Computed values

three-coordinated Si defect (2 × Si, 1 × O neighbors) near the interface of Si(001) with HfSiO4, 0.7 Å into the Si from interface 1, the upper (001) face of Si against HfSiO4, total charge 0, reaction: Si-H + H′2 → Si-H′ + HH′
functional: HSE06 hybrid DFT
remark: one path at one site in one model; this method missed its lab check
initial-state energy E_IS referenced to the isolated neutral passivated dangling bond and H2(g): 0.27 eV
saddle-point energy measured from the neutral passivated site and a gas-phase H2 molecule at infinite separation: 2.34 eV